DFT results

PdNi2 in P-3m1, +2% uniaxial strain along [0001] by PBE → net magnetization 0.54 μB per atom
Ni4 O8 Si1 Ti1 in F-43m by PBEsol+U → net magnetization 0.57 μB per atom
Co2 Pd1 Pt1 in Pmmm, +1.5% biaxial strain in the (001) plane, other dimensions held by PBEsol → net magnetization 1.11 μB per atom
Al1 Ni1 O6 Y2 in R-3, +2% biaxial strain in the (0001) plane, other dimensions held by PBEsol → net magnetization 0.10 μB per atom